DFT results

graţianite (MnBi₂S₄) by PBEsol (remark: not the ground state) -> maximum atom-resolved spin moment 4.226 Bohr magnetons
LiCoSO4F (space group P-1), Bi substituting for Co (site 1 of 2), 1 in 4 by HSE06 -> substitutional energy 4.07 eV